## ZnAl2O4 spinel [Fd-3m], -0.75% uniaxial strain along [110]
WC results
computed electronic band gap: 4.04 eV

## SrC2 [P42/mnm]
LC-ωPBE results
computed Eg (direct): 8.764 eV

## Mg2Sc2MoWO8 [C2/m], at 5 GPa
PBEsol results
remark: not the ground state
max. atomic spin moment ms: 0.823 μ_B

## HgPbF6 [R-3]
HSE06+BSE results
Eb (lowest direct exciton): 0.836 eV

## Na3TeF [Pm-3m], -1.6% biaxial strain in the (001) plane
LDA results
softest optical mode frequency at q = 0 (negative if unstable): 118.8 cm^-1

## Ag2TlBiCl6 [R3], (0001)-plane biaxial strain: +3%
r2SCAN results
softest optical mode frequency at q = 0 (negative if unstable): 32.73 cm^-1
mean clamped-ion dielectric constant: 3.918
static refractive index n(0) averaged over directions: 1.979
double refraction (ne − no): -0.082

## Sn3Si4Ge2C3 [Cm]
r2SCAN results
volume per atom: 18.5 Å³ per atom

## CsRbH2Br4 [I422]
evGW0@r²SCAN results
computed electronic band gap: 7.35 eV

## Ca2MgBiAs [Cmc21]
r2SCAN results
G_VRH: 28.14 GPa
modulus of elasticity (Hill average): 68.79 GPa
Poisson's ratio from the Hill-averaged bulk and shear moduli: 0.222
longitudinal acoustic velocity (polycrystalline average): 4.128 km s⁻¹
transverse sound velocity vt of the polycrystalline aggregate: 2.467 km s⁻¹

## hexagonal mercury oxide, +2.4% uniaxial deformation along [0001], cell otherwise fixed
HSE06+D3 results
remark: doubtful: two programs disagree under rVV10
average nearest-neighbor distance: 2.028 angstrom
minimum first-shell coordination distance d_min of O: 2.028 angstrom
maximum distance from O to its first-shell neighbors: 2.028 angstrom

## Hf3SSe5 [P3m1]
HSE06+D3(BJ) results
computed Eg (direct): 2.064 eV

## LaYCo [Immm], at 4 GPa
PBEsol results
softest optical mode frequency at q = 0 (negative if unstable): 62.06 cm^-1

## SnZnSe2 [P63mc]
r²SCAN+rVV10 results
ΔHf: -0.54 eV/atom

## KLiCu2Se2 [C2/m]
HISS results
computed electronic band gap: 1.97 eV

## IrCu2 [C2/m]
SevenNet-0 (machine-learned potential) results
volume per atom: 12.9 Å³ per atom

## Cd2Zn3Se3TeS [Cm]
PBEsol results
elastic-constant Debye temperature TD: 230.4 K